Simulation summary

EuCsTe2 (P63/mmc, No. 194) | DFT (PBEsol) | volume: 39.9 A^3/atom
NiPtFeMn (P4mm, No. 99) | WC (remark: not the ground state) | electronic density of states near the Fermi level (within about 0.2 eV): 1.266 states/eV per atom | mean magnitude of the group velocity on the Fermi surface: 2.216 10⁵ m/s | spin polarisation in the vicinity of the Fermi level: -74.17 % | maximum atom-resolved spin moment: 3.793 μ_B
SrAg2O2 (P-3m1, No. 164) | MACE-MPA-0 (machine-learned potential) | lowest zone-centre optic mode frequency (negative when imaginary): 73.76 cm^-1
MoWSeTe3 (P3m1, No. 156) | HSE12s | computed minimum vertical band gap: 0.579 eV
ZrTa2Fe3 (P4/mmm) | HSE06 hybrid DFT | electronic density of states near the Fermi level (within about 0.2 eV): 0.547 states/eV per atom | spin polarisation in the vicinity of the Fermi level: -7.20 % | maximum atom-resolved spin moment: 2.706 μ_B
In4Ti7 (R-3m, No. 166) | DFT (PBEsol) | computed energy band gap: 0.00 eV
CsCl-type AlFe, biaxial ε∥ = +0.8%, (111) plane | DFT (PBEsol) | a-axis length: 2.857 Å | crystallographic density Dx: 5.897 g/cc | mean distance to the closest neighbouring atom: 2.456 Å | smallest first-neighbour distance of aluminum: 2.456 Å | d_max from Al to its first coordination shell: 2.481 Å | out-of-plane strain normal to (111): -0.340 %; vs measured: unstrained AlFe (B2, Pm-3m): a = 2.91 Å; unstrained AlFe (Pm-3m): density 5.56 g/cm³
Zr2Mo2C3 (R-3m) | r2SCAN+rVV10 | electronic density of states near the Fermi level (within about 0.2 eV): 0.439 states/eV per atom
AlIrNbLi (F-43m, No. 216) | DFT (PBEsol) | a-axis length: 6.115 Å | crystallographic density Dx: 9.266 g/cc | mean distance to the closest neighbouring atom: 2.648 Å
CrVZrN3 (P3m1) | PET-OMat-S (machine-learned potential) | bulk elastic modulus: 225 GPa
VF3Cl (Pm-3m, No. 221) | DFT (PBEsol) | maximum atom-resolved spin moment: 1.676 μ_B
RuHf3Ba4O12 (P4/mmm, No. 123) | HSE06 hybrid DFT | maximum atom-resolved spin moment: 1.554 μ_B
AlTiB4 (P6/mmm, No. 191) | MS2 | electronic density of states near the Fermi level (within about 0.4 eV): 0.203 states/eV per atom
CaTeF6 (C2/m, No. 12) | DFT (PBEsol) | volume: 20.2 A^3/atom
Au5Fe (Cmmm, No. 65) | MGGAC (remark: not the ground state) | magnetic moment: 0.55 μB per atom
Ge4H11NO2Te (Pmn21, No. 31) | TASK | electron effective mass: 1.51 m₀
InAlPt2Ta2 (P-4m2, No. 115) | HISS | computed minimum vertical band gap: 1.715 eV
GaFeInF6 (C2, No. 5), FM configuration | PBEsol+U (remark: doubtful: the cell isn't fully relaxed) | magnetic moment: 0.44 μB per atom
Rh3CaGe2 (P6/mmm, No. 191), -1% uniaxial strain parallel to [0001] | rSCAN (remark: doubtful: the k-mesh, or the interpolation on it, may be too coarse) | electronic density of states near the Fermi level (within about 0.2 eV): 0.295 states/eV per atom
InRbCs2F6 (Fm-3m, No. 225) | DFT (PBEsol) | Hill-averaged shear modulus GH: 10.83 GPa | Hill-averaged Young's modulus: 29.30 GPa | elastic stiffness constant C11: 71.39 GPa | elastic stiffness constant C12: 13.96 GPa | elastic stiffness constant C44: 4.85 GPa
CdPb3SSe3 (Imm2, No. 44), +2% [100] uniaxial strain, lateral dimensions fixed | r2SCAN+rVV10 | mean distance to the closest neighbouring atom: 2.772 Å | smallest first-neighbour distance of sulfur: 2.680 Å | d_max from S to its first coordination shell: 2.950 Å
cubic perovskite TiBaO3 | DFT (PBEsol) | average high-frequency dielectric constant: 6.766 | static refractive index n(0) averaged over directions: 2.601 | extraordinary minus ordinary refractive index: 0.000; vs measured: refractive index 2.4 (cubic perovskite, single crystal); TiBaO3 (P4mm): electronic permittivity 5.8 (from n squared); TiBaO3 (tetragonal, P4mm): size of the birefringence 0.072 (single crystal, at 546.1 nm)
In2ZnCu2S5 (Cm, No. 8) | DFT (PBEsol) | a-axis length: 20.13 Å | b-axis lattice constant: 3.884 Å | cell parameter along the c axis: 5.442 Å | crystallographic density Dx: 4.722 g/cc | mean distance to the closest neighbouring atom: 2.317 Å | lattice angle β of the conventional cell: 105.7 degrees
Zn2Sn2SeTe3 (P3m1, No. 156) | MVS | computed energy band gap: 0.68 eV